With PBEsol, we obtain for the (100) surface plane of Zr2Fe2CSi2 [No. 12] (7.9 Å film) an electron work function of 4.1 eV.
With PBEsol, we obtain for the (100) surface of NbPt6Ni2 [C2/m] (11.0 Å film) an electronic DOS in a window of about ±0.2 eV centered on the Fermi energy of 0.925 states/eV per atom.
Calculations on a neutral Hg-on-Ba antisite in BaSrHgSn [F-43m] (32-atom cell, from the pure elements) with r²SCAN yield an E_f of 2.0 eV.
With r²SCAN, we obtain for boron at the zinc position (site 1 of 3) in cadmium zinc selenide CdZn3Se4 [No. 8] (1 in 12) a unit-cell edge length a of 14.91 Å, a lattice constant b of 4.080 Å, a length of lattice vector c of 7.036 Å, an average distance from the dopant site to its 4 nearest neighbors of 2.150 Å and a relative change in volume per atom of -1.931 %.
With PBEsol, we obtain for a neutral vacancy on the barium sublattice in barium iridium rhodium phosphide BaIrRhP2 [No. 119] (25-atom cell) an electronic DOS in a window of about ±0.4 eV centered on the Fermi energy of 0.470 states/eV per atom.
With LDA, we obtain for Pt5In2Ga [Pbam] (remark: doubtful: it includes the strain energy of another functional's geometry) a formation enthalpy of -0.5 eV atom⁻¹.
Calculations on indium at the tungsten position in a sheet of MoWS3Se (1 in 6) with HISS yield a computed highest occupied to lowest unoccupied eigenvalue gap of 1.089 eV, a total spin moment per cell of 1 μ_B and a maximum site-projected spin moment of 0.656 μ_B.
Calculations on the neutral boron interstitial in intermetallic Mg14NiSn [No. 187] (32-atom cell, from the pure elements) with LDA (remark: doubtful: it includes the strain energy of another functional's geometry) yield an E_f of 0.8 eV.
Calculations on the (10-10) surface plane of intermetallic UIrSn [No. 189] (6.3 Å film) with r²SCAN (remark: doubtful: it includes the strain energy of another functional's geometry) yield an E_surf of 1.4 J m⁻².
With rVV10, we obtain for arsenic at the sulfur position (next to 2 Mo and 1 W) in Mo3WS4Se4 [No. 44] (12.5% As) (remark: doubtful: the moment doesn't fit the electron count, so bands are partly filled on this k-mesh) a total spin moment per cell of 0.598 μ_B and a maximum site-projected spin moment of 0.101 μ_B.
Calculations on a neutral vacancy on the indium sublattice (site 1 of 5) in Ga2In5P6As [No. 160] (42-atom cell) with LDA (remark: doubtful: the moment doesn't fit the electron count, so bands are partly filled on this k-mesh) yield a computed highest occupied to lowest unoccupied eigenvalue gap of 0.000 eV.
With LDA, we obtain for a (110)-oriented film of intermetallic SrTl (about 8 Å thick, with Ba for the outermost Sr) an electron work function of 3.1 eV.